Q: What does r²SCAN+rVV10 give for bis(ethylbenzene)molybdenum adsorbed on a full inhibitor layer of bis(dimethylamino)dimethylsilane (bound by SiMe2(NMe2)2 → SiC4H12N* + C2H6N*; 1.1 per nm²), less one molecule per cell, on bare TiN(100) (1.78 nm² cell)?
A: The d_min(C_molecule–Ti_surface) is 2.38 Å, the d_min(H_molecule–Ti_surface) is 1.88 Å, the d_min(Mo_molecule–N_surface) is 2.17 Å, the precursor Mo height relative to the top of the undisturbed layer (highest heavy atom) is -0.8 Å and the Bader net charge of the adsorbate is -0.29 e.